{"compound": "C3PZr4", "space_group": "R-3m", "method": "r2SCAN meta-GGA", "d_NN(Zr–C) [Å]": 2.31, "d_NN(Zr–P) [Å]": 2.65}
{"compound": "Mg6PdRh2", "space_group": "P-3m1", "method": "r2SCAN meta-GGA", "d_NN(Mg–Pd) [Å]": 2.55, "d_NN(Mg–Rh) [Å]": 2.66}
{"compound": "CdRb3Sn4", "space_group": "Pmmn", "method": "r2SCAN meta-GGA", "d_NN(Cd–Sn) [Å]": 2.92, "distance between nearest tin atoms [Å]": 2.96, "d_NN(Rb–Cd) [Å]": 3.61, "d_NN(Rb–Sn) [Å]": 3.72}
{"compound": "Cu4Ni2Pt3", "space_group": "C2/m", "method": "r2SCAN meta-GGA", "distance between nearest nickel atoms [Å]": 2.51, "distance between nearest copper atoms [Å]": 2.52, "d_NN(Ni–Pt) [Å]": 2.56, "d_NN(Pt–Cu) [Å]": 2.61}
{"compound": "Cu5HfZn7", "space_group": "Imm2", "method": "r2SCAN meta-GGA", "distance between nearest copper atoms [Å]": 2.42, "d_NN(Cu–Zn) [Å]": 2.45, "d_NN(Hf–Zn) [Å]": 2.88}
{"compound": "BaLaMnO6Sn", "space_group": "Cm", "method": "r²SCAN+U", "d_NN(Mn–O) [Å]": 1.94, "d_NN(Sn–O) [Å]": 2.02, "d_NN(La–O) [Å]": 2.40, "d_NN(Ba–O) [Å]": 2.60}
{"compound": "Ta5Zn", "space_group": "P4/mmm", "method": "r2SCAN meta-GGA", "d_NN(Ta–Zn) [Å]": 2.78, "distance between nearest tantalum atoms [Å]": 2.83}
{"compound": "RbLiPuS3", "space_group": "P21/m", "method": "r²SCAN+rVV10", "d_NN(Li–S) [Å]": 2.41, "d_NN(Pu–S) [Å]": 2.60, "d_NN(Rb–S) [Å]": 3.40}
{"compound": "NbZr2", "space_group": "P4/nmm", "method": "r2SCAN meta-GGA", "distance between nearest niobium atoms [Å]": 2.78, "d_NN(Zr–Nb) [Å]": 3.01, "distance between nearest zirconium atoms [Å]": 3.17}
{"compound": "Dy5In4Ni2", "space_group": "Pbam", "method": "r2SCAN meta-GGA", "d_NN(Dy–Ni) [Å]": 2.73, "d_NN(Ni–In) [Å]": 2.82, "d_NN(Dy–In) [Å]": 3.14}
{"compound": "AlCrF5", "space_group": "Immm", "method": "r²SCAN+U", "d_NN(Al–F) [Å]": 1.79, "d_NN(Cr–F) [Å]": 1.95}
{"compound": "BCoH2O6P", "space_group": "P3121", "method": "r²SCAN+U", "d_NN(H–O) [Å]": 0.97, "d_NN(B–O) [Å]": 1.45, "d_NN(P–O) [Å]": 1.52, "d_NN(Co–O) [Å]": 2.07}
{"compound": "BaAu6Al", "space_group": "P4/mmm", "method": "r2SCAN meta-GGA", "d_NN(Au–Al) [Å]": 2.61, "distance between nearest gold atoms [Å]": 2.72, "d_NN(Ba–Au) [Å]": 3.33}
{"compound": "Hf3MnRh2", "space_group": "P4/mmm", "method": "r2SCAN meta-GGA", "d_NN(Hf–Mn) [Å]": 2.74, "d_NN(Hf–Rh) [Å]": 2.77}
{"compound": "I6O18Rb2Sn", "space_group": "R-3", "method": "r2SCAN meta-GGA", "d_NN(I–O) [Å]": 1.80, "d_NN(Sn–O) [Å]": 2.05, "d_NN(Rb–O) [Å]": 2.97}
{"compound": "CSi12Y20", "space_group": "P2/m", "method": "r2SCAN meta-GGA", "d_NN(Y–C) [Å]": 2.46, "d_NN(Y–Si) [Å]": 2.91}